{"compound": "tetragonal ZrGa2Si", "space_group": "P4/mmm, No. 123", "method": "DFT-r2SCAN", "remark": "doubtful: it relaxed to a cell whose proportions differ from the given one's by over 8%", "near-Fermi-level density of states (DOS, window half-width ≈ 0.2 eV) [states/eV per atom]": 0.430, "average vF [10⁵ m/s]": 7.328, "intraband plasma frequency ωp (isotropic average) [eV]": 7.502, "ħω_p,ab [eV]": 7.862, "ħω_p,c [eV]": 6.724, "ρ0λ averaged over transport directions [10⁻¹⁶ Ω m²]": 8.849}
{"compound": "cubic YIr4In", "space_group": "F-43m, No. 216", "system": "in the YNi4In lattice", "method": "DFT-HSE06", "near-Fermi-level density of states (DOS, window half-width ≈ 0.2 eV) [states/eV per atom]": 0.556}
{"compound": "rhombohedral Ti3VCN3", "space_group": "R3m, No. 160", "method": "HSEsol", "near-Fermi-level density of states (DOS, window half-width ≈ 0.2 eV) [states/eV per atom]": 0.297}
{"compound": "rhombohedral CuTlO2", "space_group": "R-3m, No. 166", "method": "BEEF-vdW", "near-Fermi-level density of states (DOS, window half-width ≈ 0.2 eV) [states/eV per atom]": 0.799, "average vF [10⁵ m/s]": 1.391}
{"compound": "tetragonal Sc2AgAl", "space_group": "P4/mmm, No. 123", "system": "in the Sc2CuAl lattice", "method": "DFT-r2SCAN", "near-Fermi-level density of states (DOS, window half-width ≈ 0.2 eV) [states/eV per atom]": 0.569, "average vF [10⁵ m/s]": 3.681, "intraband plasma frequency ωp (isotropic average) [eV]": 4.011, "ħω_p,ab [eV]": 3.888, "ħω_p,c [eV]": 4.245, "ρ0λ averaged over transport directions [10⁻¹⁶ Ω m²]": 14.73}
{"compound": "tetragonal NbPd4", "space_group": "I4/m, No. 87", "system": "under biaxial strain of -0.5% in the (001) plane", "method": "LAK", "near-Fermi-level density of states (DOS, window half-width ≈ 0.2 eV) [states/eV per atom]": 0.674}
{"compound": "cubic Sn4BN3", "space_group": "Pm-3m, No. 221", "method": "AM05", "near-Fermi-level density of states (DOS, window half-width ≈ 0.2 eV) [states/eV per atom]": 0.203}
{"compound": "orthorhombic W2PtIr", "space_group": "Amm2, No. 38", "method": "r²SCAN+SOC", "near-Fermi-level density of states (DOS, window half-width ≈ 0.2 eV) [states/eV per atom]": 0.708}
{"compound": "SnAs", "space_group": "P63/mmc", "method": "DFT-r2SCAN", "near-Fermi-level density of states (DOS, window half-width ≈ 0.2 eV) [states/eV per atom]": 0.244, "intraband plasma frequency ωp (isotropic average) [eV]": 5.731, "ħω_p,ab [eV]": 5.029, "ħω_p,c [eV]": 6.926, "ρ0λ averaged over transport directions [10⁻¹⁶ Ω m²]": 17.56, "resistivity–mean free path product in the basal plane [10⁻¹⁶ Ω m²]": 21.89}
{"compound": "TiTa2Ru5Al2", "space_group": "P4/mmm", "method": "r²SCAN+SOC", "near-Fermi-level density of states (DOS, window half-width ≈ 0.2 eV) [states/eV per atom]": 0.269}
{"compound": "MoNi2Ga", "space_group": "P4/mmm", "system": "on the lattice of MoNi2Al", "method": "DFT-r2SCAN", "near-Fermi-level density of states (DOS, window half-width ≈ 0.2 eV) [states/eV per atom]": 0.834, "intraband plasma frequency ωp (isotropic average) [eV]": 5.880, "ħω_p,ab [eV]": 6.190, "ħω_p,c [eV]": 5.204, "ρ0λ averaged over transport directions [10⁻¹⁶ Ω m²]": 6.966, "resistivity–mean free path product in the basal plane [10⁻¹⁶ Ω m²]": 6.109}
{"compound": "tetragonal MgAgZn", "space_group": "I4mm, No. 107", "system": "in the MgRhZn lattice", "method": "DFT-HSE06", "remark": "doubtful: the k-mesh, or the interpolation on it, may be too coarse", "near-Fermi-level density of states (DOS, window half-width ≈ 0.2 eV) [states/eV per atom]": 0.232, "average vF [10⁵ m/s]": 11.06}
{"compound": "hexagonal LaAuSn", "space_group": "P63mc, No. 186", "system": "under biaxial strain of -1% in the (0001) plane", "method": "DFT-PBEsol", "remark": "doubtful: the average over energy may be far from the value at the Fermi level itself, and can even change the other way", "near-Fermi-level density of states (DOS, window half-width ≈ 0.2 eV) [states/eV per atom]": 0.220}
{"compound": "monoclinic Cu4AgIn", "space_group": "C2/m, No. 12", "system": "in the Au4AgIn lattice", "method": "HISS+SOC", "near-Fermi-level density of states (DOS, window half-width ≈ 0.2 eV) [states/eV per atom]": 0.250}
{"compound": "tetragonal Zr2TiCu", "space_group": "P4/mmm, No. 123", "system": "+3% biaxial strain in (100), no Poisson relaxation", "method": "DFT-r2SCAN", "near-Fermi-level density of states (DOS, window half-width ≈ 0.2 eV) [states/eV per atom]": 0.808, "average vF [10⁵ m/s]": 2.684, "strain energy Es [meV/atom]": 25.96, "average in-plane stress (σxx + σyy)/2 (tensile > 0) [GPa]": 6.863}
{"compound": "Cd4SeTe3", "space_group": "R-3m", "method": "DFT-PBEsol", "near-Fermi-level density of states (DOS, window half-width ≈ 0.2 eV) [states/eV per atom]": 0.432}
{"compound": "α-Sn", "space_group": "Fd-3m", "method": "optB88-vdW", "near-Fermi-level density of states (DOS, window half-width ≈ 0.2 eV) [states/eV per atom]": 0.086}
{"compound": "trigonal CGe4Si", "space_group": "P3m1, No. 156", "method": "MS2", "near-Fermi-level density of states (DOS, window half-width ≈ 0.2 eV) [states/eV per atom]": 0.075}
{"compound": "Hf3TaN", "space_group": "Pm-3m", "method": "DFT-r2SCAN", "near-Fermi-level density of states (DOS, window half-width ≈ 0.2 eV) [states/eV per atom]": 0.516, "intraband plasma frequency ωp (isotropic average) [eV]": 4.576, "ρ0λ averaged over transport directions [10⁻¹⁶ Ω m²]": 12.63}
{"compound": "V3Ni2", "space_group": "I4/mmm", "system": "+2% uniaxial strain along [001]", "method": "vdW-DF3-opt1", "near-Fermi-level density of states (DOS, window half-width ≈ 0.2 eV) [states/eV per atom]": 0.905, "strain energy Es [meV/atom]": 4.383, "uniaxial stress σ (positive in tension) [GPa]": 6.033}
{"compound": "tetragonal LaYAuZn", "space_group": "P4mm, No. 99", "method": "DFT-r2SCAN", "near-Fermi-level density of states (DOS, window half-width ≈ 0.2 eV) [states/eV per atom]": 0.756, "average vF [10⁵ m/s]": 3.514, "intraband plasma frequency ωp (isotropic average) [eV]": 3.753, "ħω_p,ab [eV]": 4.099, "ħω_p,c [eV]": 2.941, "ρ0λ averaged over transport directions [10⁻¹⁶ Ω m²]": 15.26}
{"compound": "trigonal VPtTe4", "space_group": "P-3m1, No. 164", "method": "BEEF-vdW", "near-Fermi-level density of states (DOS, window half-width ≈ 0.2 eV) [states/eV per atom]": 0.664, "spin polarization around the Fermi energy [%]": 65.96, "maximum site-projected spin moment [Bohr magnetons]": 1.799}
{"compound": "monoclinic WMoN", "space_group": "C2/m, No. 12", "method": "BLYP", "near-Fermi-level density of states (DOS, window half-width ≈ 0.2 eV) [states/eV per atom]": 0.548}
{"compound": "cubic BaFeO3", "space_group": "Pm-3m, No. 221", "system": "under biaxial strain of -1.5% in the (001) plane", "method": "PBEsol+SOC", "near-Fermi-level density of states (DOS, window half-width ≈ 0.2 eV) [states/eV per atom]": 0.231, "maximum site-projected spin moment [Bohr magnetons]": 2.766, "maximum magnitude of the site-projected orbital moment [Bohr magnetons]": 0.024}